DFT results

ωB97M-V//r2SCAN+rVV10 predicts that the etch step (*NH)2(*O)SiF + HCl(g) → (*NH)(*O)SiClF···*NH2 (HCl adding across the Si-N back bond; NH in place of two of the site's O neighbours) on α-cristobalite SiO₂(101) with 4.9 Q3 silanols per nm² (1.63 nm² cell) (remark: r2SCAN+rVV10 missed its lab check on barriers; the saddle covers only part of the step) has an activation barrier (from the adsorbed state) of 0.50 eV, a transition-state energy (relative to the separated reactants) of 0.23 eV and a reverse barrier of 0.22 eV.

r2SCAN+rVV10 gives the reaction O-H* + butanal → O-(butanal·H)* on β-phase Si₃N₄(0001) covered by 6.0 OH and 6.0 NH per nm² (1.50 nm² cell) (remark: this method missed its lab check on barriers; an unconfirmed saddle; the slab has a lower form) an activation barrier (from the adsorbed state) of 0.73 eV and a transition-state energy (relative to the separated reactants) of -0.05 eV.

rev-vdW-DF2//r2SCAN+rVV10 gives the etch step (*Ge)(*Si)(*SiF)SiF + HF(g) → (*Ge)(*SiF)SiF2 + *SiH (HF breaking the Si-Si back bond; Ge in place of one of the site's Si neighbours) on Si(100)-(2×1), with one F on each dimer atom (1.18 nm² cell) (remark: r2SCAN+rVV10 missed its lab check on barriers) an activation barrier (from the adsorbed state) of 1.48 eV, a transition-state energy (relative to the separated reactants) of 1.12 eV and a reverse barrier of 1.83 eV.

ωB97M-V//r2SCAN+rVV10 gives the reaction SnH4(g) → SnH3* + H* (dissociative adsorption) at the two atoms of one dimer (bare Ge and bare Ge) on H-terminated Si(001)-(2×1) except at the reaction site (2.36 nm² cell) (remark: r2SCAN+rVV10 missed its lab check on barriers) an activation barrier (from the adsorbed state) of 0.22 eV, a transition-state energy (relative to the separated reactants) of -0.32 eV and a reverse barrier of 1.99 eV.

optB88-vdW//r2SCAN+rVV10 predicts that the reaction HfCp2Me2 → C12H15Hf* + H* (by C-H scission, with the H going to the surface's N; HfCp2Me2 = bis(cyclopentadienyl)dimethylhafnium) on bare TiN(100) (1.16 nm² cell) (remark: r2SCAN+rVV10 missed its lab check on barriers) has an activation barrier (from the adsorbed state) of 1.09 eV and a transition-state energy (relative to the separated reactants) of 0.10 eV.

optB88-vdW//r2SCAN+rVV10 predicts that the reaction C5H9O2* + H* → tBuCOOH at a full inhibitor layer of pivalic acid (bound by tBuCOOH + OH* → C5H9O2* + H2O; 3.6 per nm²) on amorphous Al2O3 with 7.2 OH per nm² (1.11 nm² cell) (remark: r2SCAN+rVV10 missed its lab check on layers' densities and losses; one patch of a glass that a learned potential made; the slab has a lower form) has an activation barrier of 0.87 eV, a reaction energy (to the adsorbed products) of 0.38 eV, a reaction energy (to the separated products) of 1.70 eV and a desorption energy of the gaseous product of 1.33 eV.

ωB97M-V//r2SCAN+rVV10 predicts that the reaction C4H12NOSi* + H* → C4H13NOSi at a full inhibitor layer of bis(dimethylamino)dimethylsilane (bound by SiMe2(NMe2)2 + H* → SiC4H12N* + C2H7N; 2.3 per nm²) on hydroxylated monoclinic ZrO2(-111), with 4.5 bridging OH per nm² (1.33 nm² cell) (remark: r2SCAN+rVV10 missed its lab check on layers' densities and losses) has an activation barrier of 0.86 eV, a reaction energy (to the adsorbed products) of 0.81 eV, a reaction energy (to the separated products) of 2.74 eV and a desorption energy of the gaseous product of 1.92 eV.

ωB97M-V//r2SCAN+rVV10 predicts that the reaction C3H7Cl2Si* + H2O → C3H8Cl2OSi + H* at a full inhibitor layer of trichloro(propyl)silane (bound by Si(nPr)Cl3 + H* → SiC3H7Cl2* + HCl; 2.5 per nm²) on amorphous HfO₂ with 6.7 OH per 100 Å² of surface (1.19 nm² cell) (remark: r2SCAN+rVV10 missed its lab check on layers' densities and losses; a higher saddle may lie on the way; a lower path may exist; one patch of a glass that a learned potential made; other bonds change too) has an activation barrier (from the adsorbed state) of 1.69 eV and a transition-state energy (relative to the separated reactants) of 0.88 eV.